ferroelectric o-phase (Pca21) HfO2 (001) layer between two grounded Pt (111) contacts, 8 cation layers thick, fcc Pt strained to match the film, abrupt interfaces, single domain, polarization referenced to cubic fluorite by LDA on r2SCAN+rVV10 geometries (remark: the same calculation in r2SCAN+rVV10 missed its lab check; the electrode is strained by up to 6.2%; an electrode reconstructed; includes any change in the interface's bonding) -> ΔφBn on switching P from pointing toward the electrode to pointing away from it -0.22 eV
a shorted capacitor of wurtzite Al0.67Sc0.33N (0001) between Zr-ended ZrB2(0001) electrodes, 8 cation planes thick, ordered alloy with zigzag chains of the rarer cation, AlB2-type ZrB2 strained to fit the film, abrupt single-domain model by TASK on r2SCAN+rVV10 geometries (remark: the same calculation in r2SCAN+rVV10 missed its lab check; carriers spilled into the film in r2SCAN+rVV10, so barriers and fields reflect a pinned band edge, not the interface; includes any change in the interface's bonding) -> ΔφBn on switching P from pointing toward the electrode to pointing away from it -1.81 eV
ferroelectric o-phase (Pca21) Hf0.5Zr0.5O2 (001) layer between two grounded W (110) contacts, 8 cation planes thick, ordered alloy, bcc W strained to fit the film, abrupt single-domain model, polarization counted from cubic fluorite, with Al in place of all the outermost cations and 1/2 O removed for each outermost cation at its top interface, at the bottom electrode by RPBE on r2SCAN+rVV10 geometries (remark: the same calculation in r2SCAN+rVV10 missed its lab check; includes any change in the interface's bonding) -> ΔφBn on switching P from pointing toward the electrode to pointing away from it -0.35 eV
a shorted capacitor of tetragonal (P4mm) BaTiO3 (001) between SrO-ended SrRuO3(001) electrodes, 17 cation planes thick, ending in TiO2, at -0.6% biaxial strain, cubic perovskite SrRuO3 strained to fit the film, abrupt single-domain model by r2SCAN+rVV10 (remark: this method missed its lab check; sensitive to spin; includes any change in the interface's bonding) -> ΔφBn on switching P from pointing toward the electrode to pointing away from it 0.89 eV, electron barrier change ΔΦn upon switching, scaled to the thick-film limit (polarization away from the electrode minus toward it) 1.36 eV, λ_eff of the electrode/film interface 0.161 Å
a shorted capacitor of wurtzite Al0.67Sc0.33N (0001) between Al(111) electrodes, 10 cation planes thick, ordered alloy with zigzag chains of the rarer cation, fcc Al strained to fit the film, abrupt single-domain model by RPBE on r2SCAN+rVV10 geometries (remark: the same calculation in r2SCAN+rVV10 missed its lab check; an electrode reconstructed; includes any change in the interface's bonding) -> ΔφBn on switching P from pointing toward the electrode to pointing away from it -0.15 eV
shorted parallel-plate capacitor made of (0001)-oriented WZ Al0.67Sc0.33N and (111)-oriented, vanadium-terminated VN electrodes, film thickness 8 cation planes, less abundant cation ordered in zigzag chains, rock-salt-structured VN strained in-plane to match the film, atomically sharp interfaces, single-domain state by r2SCAN+rVV10 (remark: this method missed its lab check; an electrode reconstructed; includes any change in the interface's bonding) -> ΔφBn on switching P from pointing toward the electrode to pointing away from it -0.80 eV, electron barrier change ΔΦn upon switching, scaled to the thick-film limit (polarization away from the electrode minus toward it) -0.75 eV, λ_eff of the electrode/film interface -0.031 Å
TiC(001)/P4mm-KNbO3(001)/TiC(001) capacitor under short-circuit boundary conditions, 16 cation planes thick, ending in NbO2 below and KO above, rock-salt TiC strained to fit the film, abrupt single-domain model, at the bottom electrode by r2SCAN+rVV10 (remark: this method missed its lab check; the electrode is strained by up to 8.1%; sensitive to the k-mesh; carriers spilled into the film in r2SCAN+rVV10, so barriers and fields reflect a pinned band edge, not the interface; includes any change in the interface's bonding) -> ΔφBn on switching P from pointing toward the electrode to pointing away from it 0.58 eV, electron barrier change ΔΦn upon switching, scaled to the thick-film limit (polarization away from the electrode minus toward it) 1.05 eV, λ_eff of the electrode/film interface 0.123 Å
a shorted capacitor of wurtzite Al0.67Sc0.33N (0001) on Pt(111) and under Al(111), 8 cation planes thick, ordered alloy with zigzag chains of the rarer cation, fcc Pt and fcc Al strained to fit the film, abrupt single-domain model, at the top electrode by TASK on r2SCAN+rVV10 geometries (remark: the same calculation in r2SCAN+rVV10 missed its lab check; an electrode reconstructed; includes any change in the interface's bonding) -> ΔφBn on switching P from pointing toward the electrode to pointing away from it -0.01 eV
ferroelectric o-phase (Pca21) Hf0.5Zr0.5O2 (001) layer between two grounded Cu (111) contacts, monodomain ordered-alloy ferroelectric 8 cation layers thick, fcc Cu constrained to its in-plane lattice, abrupt interfaces, polarization with respect to Fm-3m fluorite by PBEsol on r2SCAN+rVV10 geometries (remark: the same calculation in r2SCAN+rVV10 missed its lab check; includes any change in the interface's bonding) -> ΔφBn on switching P from pointing toward the electrode to pointing away from it -0.42 eV
metal-ferroelectric-metal stack of (001)-oriented P4mm PbTiO3 and Pt(001) electrodes at zero bias, 21 cation planes thick, ending in TiO2, fcc Pt strained to fit the film, abrupt single-domain model by PBEsol with a finer k-mesh on r2SCAN+rVV10 geometries (remark: the same calculation in r2SCAN+rVV10 missed its lab check; a band edge may be pinned at the Fermi level; includes any change in the interface's bonding) -> ΔφBn on switching P from pointing toward the electrode to pointing away from it 0.47 eV
ferroelectric o-phase (Pca21) Hf0.5Zr0.5O2 (001) layer between two grounded Mo (110) contacts, 8 cation planes thick, ordered alloy, bcc Mo strained to fit the film, abrupt single-domain model, polarization counted from cubic fluorite, with Ta in place of all the outermost cations and 1/2 O added for each outermost cation at its top interface, at the top electrode by RPBE on r2SCAN+rVV10 geometries (remark: the same calculation in r2SCAN+rVV10 missed its lab check; includes any change in the interface's bonding) -> ΔφBn on switching P from pointing toward the electrode to pointing away from it 0.73 eV
Cu(001)/wz-AlN(0001)/Cu(001) heterostructure under short-circuit conditions, 8-cation-plane slab, fcc Cu epitaxially strained to the slab, atomically abrupt contacts, no domain walls by r2SCAN+rVV10 (remark: this method missed its lab check; the electrode is strained by up to 6.4%; includes any change in the interface's bonding) -> ΔφBn on switching P from pointing toward the electrode to pointing away from it 0.87 eV, electron barrier change ΔΦn upon switching, scaled to the thick-film limit (polarization away from the electrode minus toward it) 0.90 eV, λ_eff of the electrode/film interface 0.029 Å
a shorted capacitor of wurtzite Al0.67Sc0.33N (0001) between Pt(111) electrodes, 8 cation planes thick, ordered alloy with zigzag chains of the rarer cation, at -1% biaxial strain, fcc Pt strained to fit the film, abrupt single-domain model by RPBE on r2SCAN+rVV10 geometries (remark: the same calculation in r2SCAN+rVV10 missed its lab check; includes any change in the interface's bonding) -> ΔφBn on switching P from pointing toward the electrode to pointing away from it -0.34 eV
ferroelectric o-phase (Pca21) Hf0.5Zr0.5O2 (001) layer between two grounded Pt (110) contacts, monodomain ordered-alloy ferroelectric 8 cation layers thick, fcc Pt constrained to its in-plane lattice, abrupt interfaces, polarization with respect to Fm-3m fluorite by LDA on r2SCAN+rVV10 geometries (remark: the same calculation in r2SCAN+rVV10 missed its lab check; the electrode is strained by up to 5.7%; an electrode reconstructed; includes any change in the interface's bonding) -> ΔφBn on switching P from pointing toward the electrode to pointing away from it -0.45 eV
shorted parallel-plate capacitor made of (0001)-oriented WZ Al0.67Sc0.33N and (111)-oriented, titanium-terminated TiN electrodes, film thickness 8 cation planes, less abundant cation ordered in zigzag chains, rock-salt-structured TiN strained in-plane to match the film, atomically sharp interfaces, single-domain state by PBEsol on r2SCAN+rVV10 geometries (remark: the same calculation in r2SCAN+rVV10 missed its lab check; the electrode is strained by up to 5.6%; includes any change in the interface's bonding) -> ΔφBn on switching P from pointing toward the electrode to pointing away from it -0.95 eV
ferroelectric o-phase (Pca21) Hf0.5Zr0.5O2 (001) layer between two grounded Rh (110) contacts, monodomain ordered-alloy ferroelectric 8 cation layers thick, fcc Rh constrained to its in-plane lattice, abrupt interfaces, polarization with respect to Fm-3m fluorite by TASK on r2SCAN+rVV10 geometries (remark: the same calculation in r2SCAN+rVV10 missed its lab check; includes any change in the interface's bonding) -> ΔφBn on switching P from pointing toward the electrode to pointing away from it -0.14 eV
metal-ferroelectric-metal stack of (001)-oriented P4mm KNbO3 and Ir(001) electrodes at zero bias, 17 cation planes thick, ending in KO, fcc Ir strained to fit the film, abrupt single-domain model by r2SCAN+rVV10 (remark: this method missed its lab check; carriers spilled into the film in r2SCAN+rVV10, so barriers and fields reflect a pinned band edge, not the interface; includes any change in the interface's bonding) -> ΔφBn on switching P from pointing toward the electrode to pointing away from it 0.56 eV, electron barrier change ΔΦn upon switching, scaled to the thick-film limit (polarization away from the electrode minus toward it) 0.67 eV, λ_eff of the electrode/film interface 0.079 Å
P4mm PbTiO3(001) ferroelectric capacitor with SrO-terminated SrRuO3(001) top and bottom electrodes in short circuit, single-domain TiO2-terminated slab, 25 cation layers thick, cubic perovskite SrRuO3 constrained to the slab's in-plane lattice, abrupt contacts by RPBE on r2SCAN+rVV10 geometries (remark: the same calculation in r2SCAN+rVV10 missed its lab check; sensitive to spin; carriers spilled into the film in r2SCAN+rVV10, so barriers and fields reflect a pinned band edge, not the interface; includes any change in the interface's bonding) -> ΔφBn on switching P from pointing toward the electrode to pointing away from it 1.74 eV
shorted metal-ferroelectric-metal structure of Pca2_1 Hf0.5Zr0.5O2(001) with Ti-terminated TiN(111) as top and bottom electrodes, 8 cation planes thick, ordered alloy, rock-salt TiN strained to fit the film, abrupt single-domain model, polarization counted from cubic fluorite, with 1/2 N added for each outermost cation at its top interface, at the top electrode by LDA on r2SCAN+rVV10 geometries (remark: the same calculation in r2SCAN+rVV10 missed its lab check; a band edge is near the Fermi level in r2SCAN+rVV10, so carriers may spill into the film; includes any change in the interface's bonding) -> ΔφBn on switching P from pointing toward the electrode to pointing away from it 0.67 eV
ferroelectric o-phase (Pca21) ZrO2 (001) layer between two grounded Ta (110) contacts, film thickness 8 cation planes, BCC Ta electrodes strained to the film, sharp interfaces, single domain, cubic fluorite reference for P by RPBE on r2SCAN+rVV10 geometries (remark: the same calculation in r2SCAN+rVV10 missed its lab check; includes any change in the interface's bonding) -> ΔφBn on switching P from pointing toward the electrode to pointing away from it -0.19 eV
a shorted capacitor of polar (Pca21) HfO2 (001) between Al(111) electrodes, 8 cation planes thick, fcc Al strained to fit the film, abrupt single-domain model, polarization counted from cubic fluorite by RPBE on r2SCAN+rVV10 geometries (remark: the same calculation in r2SCAN+rVV10 missed its lab check; the electrode is strained by up to 7.3%; includes any change in the interface's bonding) -> ΔφBn on switching P from pointing toward the electrode to pointing away from it -0.04 eV
metal-ferroelectric-metal stack of (001)-oriented P4mm KNbO3 and Al(001) electrodes at zero bias, 17 cation planes thick, ending in NbO2, fcc Al strained to fit the film, abrupt single-domain model by PBEsol on r2SCAN+rVV10 geometries (remark: the same calculation in r2SCAN+rVV10 missed its lab check; sensitive to the k-mesh; carriers spilled into the film in r2SCAN+rVV10, so barriers and fields reflect a pinned band edge, not the interface; includes any change in the interface's bonding) -> ΔφBn on switching P from pointing toward the electrode to pointing away from it -0.03 eV
shorted parallel-plate capacitor made of (0001)-oriented WZ GaN and (111)-oriented, nitrogen-terminated NbN electrodes, 8 cation layers thick, rock-salt NbN strained to match the film, abrupt interfaces, single domain by LDA on r2SCAN+rVV10 geometries (remark: the same calculation in r2SCAN+rVV10 missed its lab check; includes any change in the interface's bonding) -> ΔφBn on switching P from pointing toward the electrode to pointing away from it 0.36 eV
short-circuited RhAl(110)/ZrO2(001)/RhAl(110) capacitor with a ferroelectric Pca2_1 film, 8 cation layers, mismatch taken up by straining the CsCl-type RhAl, abrupt interfaces, no domain walls, P = 0 taken at cubic fluorite by LDA on r2SCAN+rVV10 geometries (remark: the same calculation in r2SCAN+rVV10 missed its lab check; includes any change in the interface's bonding) -> ΔφBn on switching P from pointing toward the electrode to pointing away from it -0.20 eV
Pca2_1 HfO2(111) ferroelectric capacitor with V-terminated VN(111) electrodes under short-circuit boundary conditions, thickness: 6 cation planes, electrodes: VN (B1) strained to the film, model: abrupt single-domain, P reference: cubic fluorite by spin-polarized r2SCAN+rVV10 on geometries relaxed without spin (remark: the same calculation in r2SCAN+rVV10 missed its lab check; the electrode is strained by up to 7.3%; an electrode reconstructed; includes any change in the interface's bonding) -> ΔφBn on switching P from pointing toward the electrode to pointing away from it -0.21 eV
CoSi2(110)/w-AlN(0001)/CoSi2(110) heterostructure under short-circuit boundary conditions, 8-cation-plane slab, CoSi2 of the fluorite type strained in plane to fit the ferroelectric, abrupt interfaces, no domain walls by PBEsol with a finer k-mesh on r2SCAN+rVV10 geometries (remark: the same calculation in r2SCAN+rVV10 missed its lab check; includes any change in the interface's bonding) -> ΔφBn on switching P from pointing toward the electrode to pointing away from it -1.02 eV
capacitor stack at 0 V (film: wurtzite Al0.75Sc0.25N (0001), both electrodes: Ti-terminated TiB2 (0001)), t = 8 cation layers, ordered zigzag chains of minority cations, TiB2 (AlB2 type) strained to film, monodomain, abrupt interfaces by r2SCAN+rVV10 (remark: this method missed its lab check; the electrode is strained by up to 6.8%; includes any change in the interface's bonding) -> ΔφBn on switching P from pointing toward the electrode to pointing away from it -0.47 eV, electron barrier change ΔΦn upon switching, scaled to the thick-film limit (polarization away from the electrode minus toward it) -0.46 eV, λ_eff of the electrode/film interface -0.017 Å
a shorted capacitor of polar (Pca21) Hf0.5Zr0.5O2 (111) between Ru(0001) electrodes, 6 cation planes thick, ordered alloy, hcp Ru strained to fit the film, abrupt single-domain model, polarization counted from cubic fluorite, with 1/2 O removed and 1/2 F added for each outermost cation at its top interface, at the bottom electrode by TASK on r2SCAN+rVV10 geometries (remark: the same calculation in r2SCAN+rVV10 missed its lab check; includes any change in the interface's bonding) -> ΔφBn on switching P from pointing toward the electrode to pointing away from it -0.28 eV
a shorted capacitor of tetragonal (P4mm) BaTiO3 (001) between Ru-ended RuAl(001) electrodes, 16 cation planes thick, ending in TiO2 below and BaO above, CsCl-type RuAl strained to fit the film, abrupt single-domain model, at the top electrode by PBEsol with a finer k-mesh on r2SCAN+rVV10 geometries (remark: the same calculation in r2SCAN+rVV10 missed its lab check; the electrode is strained by up to 5.9%; carriers spilled into the film in r2SCAN+rVV10, so barriers and fields reflect a pinned band edge, not the interface; includes any change in the interface's bonding) -> ΔφBn on switching P from pointing toward the electrode to pointing away from it 0.04 eV
TiN(001)/P4mm-PbTiO3(001)/TiN(001) capacitor under short-circuit boundary conditions, 16 cation planes thick, ending in TiO2 below and PbO above, rock-salt TiN strained to fit the film, abrupt single-domain model, at the top electrode by spin-polarized r2SCAN+rVV10 on geometries relaxed without spin (remark: the same calculation in r2SCAN+rVV10 missed its lab check; the electrode is strained by up to 8.1%; sensitive to the k-mesh; carriers spilled into the film in r2SCAN+rVV10, so barriers and fields reflect a pinned band edge, not the interface; includes any change in the interface's bonding) -> ΔφBn on switching P from pointing toward the electrode to pointing away from it 0.09 eV
a shorted capacitor of wurtzite GaN (0001) between Ni(111) electrodes, 8 cation planes thick, fcc Ni strained to fit the film, abrupt single-domain model by PBEsol with a finer k-mesh on r2SCAN+rVV10 geometries (remark: the same calculation in r2SCAN+rVV10 missed its lab check; includes any change in the interface's bonding) -> ΔφBn on switching P from pointing toward the electrode to pointing away from it -0.49 eV
shorted metal-ferroelectric-metal structure of Pca2_1 Hf0.5Zr0.5O2(001) with N-terminated VN(111) as top and bottom electrodes, abrupt monodomain MFM stack, ordered alloy of 8 cation layers, rs-VN strained to the ferroelectric's lattice, P with respect to cubic fluorite by PBEsol with a finer k-mesh on r2SCAN+rVV10 geometries (remark: the same calculation in r2SCAN+rVV10 missed its lab check; an electrode reconstructed; sensitive to spin; includes any change in the interface's bonding) -> ΔφBn on switching P from pointing toward the electrode to pointing away from it -0.96 eV